{"compound": "H:Si(110) surface", "system": "reaction GaCH3(g) + H* → GaH(CH3)* (insertion in a surface bond) at a surface Si atom, 1.25 nm² cell", "method": "HSE06-D3(BJ)//r2SCAN+rVV10", "remark": "not checked against measurements", "activation barrier (from the adsorbed state) [eV]": 0.62, "transition-state energy (relative to the separated reactants) [eV]": 0.14, "reverse barrier [eV]": 1.51, "overall barrier (largest rise from any state to a later one) [eV]": 0.62}
{"compound": "OH-terminated a-WO3 (4.1 OH/nm²) as a model for tungsten native oxide", "system": "reaction O-H* + RuO4 → O-RuO3(OH)*, 1.46 nm² cell", "method": "rev-vdW-DF2//r2SCAN+rVV10", "remark": "r2SCAN+rVV10 missed its lab check on barriers; a lower path may exist; one patch of a glass that a learned potential made", "activation barrier (from the adsorbed state) [eV]": 1.18, "transition-state energy (relative to the separated reactants) [eV]": 0.68}
{"compound": "fluorinated silica glass (SiOF) at 7 at.% F (simulated as Si36F8O68)", "system": "reaction Si-O + HF → Si-F + H-O of one molecule with one Si-O bond, at the bond with the lowest transition state found", "method": "r2SCAN+rVV10", "remark": "barely checked against measurements; the glass is a bond-switching model; probably about 0.2 eV too low, to judge by coupled cluster on molecules; the attacked bond doesn't fully break", "activation barrier (from the molecule's lowest state beside the bond) [eV]": 1.01}
{"compound": "amorphous Al2O3 with 7.2 OH/nm²", "system": "reaction C4H10O3P* + H* → BuPO3H2 at a full inhibitor layer of butylphosphonic acid (bound by BuPO3H2 + OH* → PC4H10O3* + H2O; 5.4 per nm²), 1.11 nm² cell", "method": "optB88-vdW//r2SCAN+rVV10", "remark": "r2SCAN+rVV10 missed its lab check on layers' densities and losses; a higher saddle may lie on the way; one patch of a glass that a learned potential made; the slab has a lower form", "activation barrier [eV]": 1.08}
{"compound": "α-cristobalite SiO2(101) terminated by 4.9 non-geminal single silanol groups per nm²", "system": "reaction Hf-O-H* + TiCl4 → Hf-O-TiCl3* + HCl (next cycle's ligand exchange; following O-H* + HfCl4 → O-HfCl3* + HCl and then O-HfCl3* + H2O → O-HfCl2(OH)* + HCl and then O-HfCl2(OH)* + H2O → O-HfCl(OH)2* + HCl and then O-HfCl(OH)2* + H2O → O-Hf(OH)3* + HCl; the grafted Hf is bonded to one O and one OH of the surface), 1.63 nm² cell", "method": "ωB97M-V//r2SCAN+rVV10", "remark": "r2SCAN+rVV10 missed its lab check on barriers; a lower path may exist; other bonds change too", "activation barrier (from the start of the path) [eV]": 1.26, "transition-state energy (relative to the separated reactants) [eV]": -0.27, "reverse barrier (from the adsorbed products) [eV]": 0.32, "overall barrier (largest rise from any state to a later one, desorption included) [eV]": 1.26}
{"compound": "hydrogen-passivated germanium (111) surface", "system": "reaction Si2H6(g) + H* → SiH3* + SiH4(g) (exchange with a surface group; the molecule's Si atom gives one of its own H atoms to the leaving group, and takes the surface's) at a surface Ge atom, 1.25 nm² cell", "method": "HSE06-D3(BJ)//r2SCAN+rVV10", "remark": "not checked against measurements; a higher saddle may lie on the way", "activation barrier (from the adsorbed state) [eV]": 1.69, "transition-state energy (relative to the separated reactants) [eV]": 1.35, "reverse barrier (from the adsorbed products) [eV]": 2.11, "overall barrier (largest rise from any state to a later one, desorption included) [eV]": 1.69}
{"compound": "clean (110) surface of molybdenum", "system": "reaction SiMe3Cl → SiC3H9* + Cl* (SiMe3Cl = chlorotrimethylsilane), 1.12 nm² cell", "method": "optB88-vdW//r2SCAN+rVV10", "remark": "r2SCAN+rVV10 missed its lab check on barriers", "activation barrier (from the adsorbed state) [eV]": 0.44, "transition-state energy (relative to the separated reactants) [eV]": -0.33}
{"compound": "amorphous TiO2 with 4.1 OH/nm²", "system": "reaction O-H* + Ru(C6H6)(chd) → O-Ru(C6H6)(chd·H)* (Ru(C6H6)(chd) = (benzene)(1,3-cyclohexadiene)ruthenium), 1.46 nm² cell", "method": "optB88-vdW//r2SCAN+rVV10", "remark": "r2SCAN+rVV10 missed its lab check on barriers; a lower path may exist; one patch of a glass that a learned potential made", "activation barrier (from the adsorbed state) [eV]": 0.48, "transition-state energy (relative to the separated reactants) [eV]": -0.80}
{"compound": "H/Si(001)-(2×1)", "system": "reaction SiHCl(g) + H* → SiH2Cl* (insertion in a surface bond) at a surface Ge atom next to Ge, 2.36 nm² cell", "method": "ωB97M-V//r2SCAN+rVV10 with a CCSD(T) cluster correction", "remark": "not checked against measurements; a lower path may exist", "activation barrier (from the adsorbed state) [eV]": 0.25, "transition-state energy (relative to the separated reactants) [eV]": -0.45, "reverse barrier [eV]": 2.07}
{"compound": "β-phase Si3N4(0001) with surface group densities of 6.0 nm⁻² (NH2) and 6.0 nm⁻² (NH)", "system": "reaction N-MoF5* + NH3 + NH3 → N-MoF4(NH2)* + NH3·HF (co-reactant's ligand exchange; following N-H* + MoF6 → N-MoF5* + HF; the grafted Mo is bonded to one N of the surface; one surface proton has also moved), 1.50 nm² cell", "method": "r2SCAN+rVV10", "remark": "this method missed its lab check on barriers; the relay never takes the proton", "activation barrier (from the adsorbed state) [eV]": 0.68, "transition-state energy (relative to the separated reactants) [eV]": -0.32, "reverse barrier (from an intermediate) [eV]": 0.57}
{"compound": "porous methylated silica glass (SiCOH) containing two CH3 groups per three Si (modeled by Si27C18O45H54)", "system": "reaction Si-CH3 + NH3 → Si-NH2 + CH4 of one molecule with one Si-CH3 bond, at the bond with the lowest transition state found", "method": "r2SCAN+rVV10", "remark": "barely checked against measurements; the glass is a bond-switching model; probably about 0.2 eV too low, to judge by coupled cluster on molecules", "activation barrier (from the molecule's lowest state beside the bond) [eV]": 2.32}
{"compound": "clean silicon (001) 2×1 surface under an equibiaxial in-plane strain of +1.5%", "system": "reaction C (adatom) + Si (top layer) → C (top layer) + Si (adatom) (an adatom's exchange into the top layer), 2.44 nm² cell", "method": "rev-vdW-DF2//r2SCAN+rVV10", "remark": "not checked against measurements; a bare dimer is flat rather than buckled in some state; on this stretched face a flat dimer may be lower", "activation barrier (from the start of the path) [eV]": 0.82, "reverse barrier [eV]": 1.31, "overall barrier (largest rise from any state to a later one) [eV]": 0.83}